DFT results

[r2SCAN+rVV10] Tl₂ICl (space group Fm3̄m) (remark: without LO-TO splitting): highest Γ-point phonon frequency = 100 cm-1
[phonons alone in r2SCAN, at 300 K] RuLaSi (space group P4/nmm): r2SCAN electron mean free path at 300 K = 3.1 nm
[r2SCAN+rVV10] 1H-AlCaSi (space group P6̄m2): crystal density = 2.38 g/cc, decomposition energy (negative if stable) = -3 meV per atom, cohesion energy = 4.04 eV atom⁻¹, total DOS at the Fermi energy = 0.32 per eV per atom
[r2SCAN, for the best-conducting or the mean polarisation] Rh₂CaB₂ (space group Fddd): lowest plasmon energy for the electric field along the most conductive direction or averaged over directions = 13.11 eV
[r2SCAN] MoK₂Ge₂ (space group R3̄): average volume per atom = 29 Å³/atom
[HSE06] SnTi₃Ba₄O₁₂ (space group P6₃mc): theoretical minimum direct band gap = 3.92 eV, theoretical Eg (with SOC) = 3.92 eV
[PBEsol, from the optical spectrum] AlCu₄Ca (space group Cmmm), wavelength: 800, thickness: 10: plasma frequency of the conduction electrons = 6.82 eV
[r2SCAN+rVV10, from the optical spectrum] Hg3CdSe (space group P4/nmm): plasma frequency of the conduction electrons = 4.09 eV
[a learned potential, Reuss's bound at 300 K, on a structure that the potential relaxed and DFT didn't] ZnNbHf₂ (space group Fm3̄m): bulk modulus in the Reuss approximation at 300 K computed with a machine-learned force field = 119 GPa
[HSE06] BrCl (space group Cmcm): theoretical band gap = 3.0 eV
[r2SCAN] Ni₈Ta₈GeSi₇ (space group Pm): crystal density = 11.34 g/cc, decomposition energy (negative if stable) = -1 meV per atom, cohesion energy = 6.41 eV atom⁻¹, total DOS at the Fermi energy = 0.53 per eV per atom
[r2SCAN with independent particles and HSE06's gap] Ga₄Si₃O₈ (space group P1̄): IPA optical dielectric constant = 4.19, polarization anisotropy of the absorption onset = 0.65 eV, theoretical maximum solar cell efficiency for a film 500 nm thick = 25.4 %, α at λ = 589 nm = 7.22 per μm